{"formula": "trichromium silicide (Cr₃Si)", "sg": "Pm3̄n", "case": "gallium-on-silicon substitution (Ga_Si), on 1 of 8 sublattice sites", "xc": "PBE", "electronic density of states near the Fermi level (within about 0.4 eV) [states/eV per atom]": 0.690}
{"formula": "CSi₇", "sg": "P4̄m2", "case": "neutral silicon on the carbon site (Si_C), cell size N_atoms = 32", "xc": "PBEsol", "electronic density of states near the Fermi level (within about 0.4 eV) [states/eV per atom]": 0.088}
{"formula": "S₄WZr", "sg": "P6̄m2", "case": "neutral tungsten interstitial (Wᵢ), cell size N_atoms = 24", "xc": "LDA", "electronic density of states near the Fermi level (within about 0.4 eV) [states/eV per atom]": 0.303}
{"formula": "Ca2Pb3Sn3", "sg": "P-4m2", "case": "Y substituting for Ca (next to 4 Pb and 8 Sn), 25% Y", "xc": "TPSS", "remark": "doubtful", "electronic density of states near the Fermi level (within about 0.4 eV) [states/eV per atom]": 0.469}
{"formula": "diiridium phosphide (Ir₂P)", "sg": "Fm3̄m", "case": "neutral iridium vacancy (V_Ir), cell size N_atoms = 24", "xc": "r²SCAN", "electronic density of states near the Fermi level (within about 0.4 eV) [states/eV per atom]": 0.393}
{"formula": "BSnTi₂", "sg": "P6₃/mmc", "xc": "PBE", "electronic density of states near the Fermi level (within about 0.4 eV) [states/eV per atom]": 0.378}
{"formula": "NbS₃SeW", "case": "two-dimensional crystal", "xc": "GFN1-xTB (tight binding)", "electronic density of states near the Fermi level (within about 0.4 eV) [states/eV per atom]": 0.573}
{"formula": "SnGe5Si2", "sg": "P3m1", "case": "B substituting for Si (site 2 of 2), 1 in 8", "xc": "PBEsol", "remark": "doubtful", "electronic density of states near the Fermi level (within about 0.4 eV) [states/eV per atom]": 0.088}
{"formula": "Co₂PdPtSi₄", "sg": "Pm", "case": "zinc-on-cobalt substitution (Zn_Co) (next to 2 Co, 2 Pt and 6 Si), on 1 of 8 sublattice sites", "xc": "PBEsol", "electronic density of states near the Fermi level (within about 0.4 eV) [states/eV per atom]": 0.280}
{"formula": "Bi₃LaSe₄", "sg": "Pm3̄m", "xc": "LDA", "electronic density of states near the Fermi level (within about 0.4 eV) [states/eV per atom]": 0.670, "elastic stiffness constant C11 [GPa]": 116.3, "elastic stiffness constant C12 [GPa]": 38.18, "elastic stiffness constant C44 [GPa]": -7.74}
{"formula": "CNTi₂", "sg": "R3̄m", "case": "phosphorus-on-nitrogen substitution (P_N), dopant: P, 25%", "xc": "PBE", "electronic density of states near the Fermi level (within about 0.4 eV) [states/eV per atom]": 0.342}
{"formula": "ordered Zr₀.₅Ti₀.₅Si", "sg": "Pmn2₁", "case": "neutral silicon vacancy (V_Si) (next to 2 Si, 4 Ti and 3 Zr), cell size N_atoms = 32", "xc": "PBEsol", "electronic density of states near the Fermi level (within about 0.4 eV) [states/eV per atom]": 0.514}
{"formula": "CGeSi₂", "sg": "P3m1", "case": "phosphorus-on-germanium substitution (P_Ge), dopant: P, 25%", "xc": "PBE+rVV10L", "electronic density of states near the Fermi level (within about 0.4 eV) [states/eV per atom]": 0.263}
{"formula": "AlC₂Nb₃", "sg": "P6₃/mmc", "case": "neutral niobium vacancy (V_Nb) (3-fold site), cell size N_atoms = 48", "xc": "PBEsol", "electronic density of states near the Fermi level (within about 0.4 eV) [states/eV per atom]": 0.304}
{"formula": "RbLaRu2O6", "sg": "P4/mmm", "case": "neutral O vacancy (site 3 of 3), 30-atom cell", "xc": "PBE", "electronic density of states near the Fermi level (within about 0.4 eV) [states/eV per atom]": 0.633, "DOS spin polarization near EF [%]": -11.22}
{"formula": "CHf₂N₅Zr₄", "sg": "C2/m", "xc": "PBEsol", "electronic density of states near the Fermi level (within about 0.4 eV) [states/eV per atom]": 0.290, "energy of mixing ΔE_mix (reference states: Hf₆CN₅ and Zr₆CN₅, both in space group C2/m) [meV atom⁻¹]": -5.753}
{"formula": "C₂SiW", "sg": "R3m", "case": "aluminum-on-silicon substitution (Al_Si), on 1 of 7 sublattice sites", "xc": "optB88-vdW", "electronic density of states near the Fermi level (within about 0.4 eV) [states/eV per atom]": 0.374}
{"formula": "Pt2S2SeTe", "sg": "Pm", "xc": "PBE+D3(BJ)", "electronic density of states near the Fermi level (within about 0.4 eV) [states/eV per atom]": 0.251}
{"formula": "CHfN₂Ti₂", "sg": "I4/mmm", "case": "boron-on-carbon substitution (B_C), on 1 of 5 sublattice sites", "xc": "r²SCAN", "electronic density of states near the Fermi level (within about 0.4 eV) [states/eV per atom]": 0.349}
{"formula": "CdTh₂", "sg": "I4/mcm", "xc": "LDA", "electronic density of states near the Fermi level (within about 0.4 eV) [states/eV per atom]": 1.208}
{"formula": "WNbS2Se2", "sg": "P3m1", "xc": "vdW-DF-cx", "electronic density of states near the Fermi level (within about 0.4 eV) [states/eV per atom]": 0.385}
{"formula": "TaMoS2Se2", "sg": "P3m1", "xc": "optB88-vdW", "remark": "doubtful", "electronic density of states near the Fermi level (within about 0.4 eV) [states/eV per atom]": 0.361}
{"formula": "CaCuP", "sg": "P63/mmc", "case": "Mg substituting for Cu, 1 in 8", "xc": "optB88-vdW", "remark": "doubtful", "electronic density of states near the Fermi level (within about 0.4 eV) [states/eV per atom]": 0.224}
{"formula": "Pt₃SSe₇Sn", "sg": "Pm", "xc": "PBEsol", "electronic density of states near the Fermi level (within about 0.4 eV) [states/eV per atom]": 0.202}